Formula; Space group; Functional; Computed band gap [eV]
CsKTeF6; P3; HSE06 hybrid DFT; 6.2